{"formula": "gaseous XeF3", "case": "name: xenon trifluoride", "xc": "ωB97M-V//ωB97X-D3(BJ)", "remark": "spin-contaminated", "F(2p) character of the hole left by vertical ionisation [%]": 79, "Xe(5p) character of the hole left by vertical ionisation [%]": 18, "root-mean-square radius of the orbital emptied on vertical ionisation [Å]": 1.4}
{"formula": "gaseous Al(CF3)3", "case": "name: tris(trifluoromethyl)aluminium", "xc": "ωB97M-V//ωB97X-D3(BJ)", "F(2p) character of the hole left by vertical ionisation [%]": 45, "C(2p) character of the hole left by vertical ionisation [%]": 25, "Al(3p) character of the hole left by vertical ionisation [%]": 14, "C(2s) character of the hole left by vertical ionisation [%]": 11, "proportion of the orbital vacated on vertical ionisation lying outside the occupied shells of the free atoms [%]": 5, "root-mean-square radius of the orbital emptied on vertical ionisation [Å]": 2.1}
{"formula": "gaseous SF6", "case": "name: sulfur hexafluoride", "xc": "ωB97M-V//ωB97X-D3(BJ)", "F(2p) character of the hole left by vertical ionisation [%]": 100, "root-mean-square radius of the orbital emptied on vertical ionisation [Å]": 1.7}
{"formula": "gaseous CH2FCH2F", "case": "name: 1,2-difluoroethane", "xc": "ωB97M-V//ωB97X-D3(BJ)", "F(2p) character of the hole left by vertical ionisation [%]": 52, "C(2p) character of the hole left by vertical ionisation [%]": 32, "H(1s) character of the hole left by vertical ionisation [%]": 13, "root-mean-square radius of the orbital emptied on vertical ionisation [Å]": 1.6}
{"formula": "gaseous PF3", "case": "name: phosphorus trifluoride", "xc": "ωB97M-V//ωB97X-D3(BJ)", "F(2p) character of the hole left by vertical ionisation [%]": 35, "P(3s) character of the hole left by vertical ionisation [%]": 35, "P(3p) character of the hole left by vertical ionisation [%]": 28, "root-mean-square radius of the orbital emptied on vertical ionisation [Å]": 1.4}
{"formula": "gaseous WF6", "case": "name: tungsten hexafluoride", "xc": "ωB97M-V//ωB97X-D3(BJ)", "F(2p) character of the hole left by vertical ionisation [%]": 100, "root-mean-square radius of the orbital emptied on vertical ionisation [Å]": 1.9}
{"formula": "gaseous c-C4H3F5", "case": "name: 1,1,2,2,3-pentafluorocyclobutane", "xc": "ωB97M-V//ωB97X-D3(BJ)", "F(2p) character of the hole left by vertical ionisation [%]": 49, "C(2p) character of the hole left by vertical ionisation [%]": 42, "proportion of the orbital vacated on vertical ionisation lying outside the occupied shells of the free atoms [%]": 6, "root-mean-square radius of the orbital emptied on vertical ionisation [Å]": 1.8}
{"formula": "gaseous GaF3(NCMe)", "case": "name: (acetonitrile)trifluorogallium", "xc": "ωB97M-V//ωB97X-D3(BJ)", "F(2p) character of the hole left by vertical ionisation [%]": 100, "root-mean-square radius of the orbital emptied on vertical ionisation [Å]": 1.9}
{"formula": "gaseous AlF3(CO)", "case": "name: carbonyltrifluoroaluminium", "xc": "ωB97M-V//ωB97X-D3(BJ)", "F(2p) character of the hole left by vertical ionisation [%]": 100, "root-mean-square radius of the orbital emptied on vertical ionisation [Å]": 1.8}